DFT results

We ran HSEsol on AuAg4Sn in C2/m and found that its mean density of states in a window of roughly ±0.2 eV centred on E_F is 0.235 states/eV per atom.
We ran optPBE-vdW on In3Ga in Pm-3m and found that its mean density of states in a window of roughly ±0.2 eV centred on E_F is 0.528 states/eV per atom, its average Fermi velocity is 10.55 10⁵ m/s, its modulus of rigidity (Hill average) is 4.45 GPa, its Hill-averaged Young's modulus is 12.77 GPa, its c11 is 35.36 GPa and its c12 is 31.08 GPa.
We ran PBEsol on the platinum boride Pt₂B₃ in P6₃/mmc and found that its mean density of states in a window of roughly ±0.2 eV centred on E_F is 0.350 states/eV per atom.
When SrAgSn intermetallic in P6₃/mmc (at the lattice parameters of BaAgSn) is calculated with SOGGA, the mean density of states in a window of roughly ±0.2 eV centred on E_F is 0.911 states/eV per atom.
We ran HSE12 on HfZrSe₂Te₂ in P-3m1 (+1% (0001) biaxial strain, out-of-plane dimension fixed) and found that its mean density of states in a window of roughly ±0.2 eV centred on E_F is 0.124 states/eV per atom.
We ran r2SCAN+D3(BJ) on the hafnium titanium platinum selenide HfTiPtSe₆ in P3m1 and found that its mean density of states in a window of roughly ±0.2 eV centred on E_F is 0.130 states/eV per atom.
When Ta3WCo2 in Fmm2 is calculated with HSE06, the mean density of states in a window of roughly ±0.2 eV centred on E_F is 0.600 states/eV per atom.
When Ta₅Mo₂ intermetallic in R-3m is calculated with WC, the mean density of states in a window of roughly ±0.2 eV centred on E_F is 0.972 states/eV per atom.
When the yttrium hafnium boride YHfB₄ in Immm is calculated with PBEsol, the mean density of states in a window of roughly ±0.2 eV centred on E_F is 0.201 states/eV per atom, the modulus of rigidity (Hill average) is 209.4 GPa, the Hill-averaged Young's modulus is 474.1 GPa, the direction-averaged ω_p is 5.266 eV, the orientation-averaged ρλ product is 13.25 10⁻¹⁶ Ω m² and the ν_VRH is 0.132.
We ran r2SCAN on YBaCuFeO5 in P4mm (-1% uniaxial strain along [001]) (remark: not the ground state) and found that its mean density of states in a window of roughly ±0.2 eV centred on E_F is 0.112 states/eV per atom, its DOS spin polarization near E_F is 31.07 %, its maximum local spin moment is 3.771 μ_B, its total energy per atom referenced to zero strain is 0.345 meV/atom and its uniaxial stress σ (positive in tension) is -0.890 GPa.
When the zirconium indium arsenide Zr₂InAs in R3m is calculated with LDA, the mean density of states in a window of roughly ±0.2 eV centred on E_F is 0.522 states/eV per atom and the average Fermi velocity is 3.673 10⁵ m/s.
We ran r2SCAN on Mg₂Nb₂Ti intermetallic in I4/mmm and found that its mean density of states in a window of roughly ±0.2 eV centred on E_F is 0.872 states/eV per atom.
When Au₂CuZn₄ intermetallic in R-3m is calculated with r2SCAN, the mean density of states in a window of roughly ±0.2 eV centred on E_F is 0.264 states/eV per atom.
When FeP2 in I4/mcm is calculated with HSE06, the mean density of states in a window of roughly ±0.2 eV centred on E_F is 0.346 states/eV per atom.
We ran MS-PBEl on TiAuGa₂ intermetallic in P4/mmm and found that its mean density of states in a window of roughly ±0.2 eV centred on E_F is 0.454 states/eV per atom and its average Fermi velocity is 5.342 10⁵ m/s.
We ran r2SCAN on PbHg4Te3Se2 in C2/m and found that its mean density of states in a window of roughly ±0.2 eV centred on E_F is 0.345 states/eV per atom.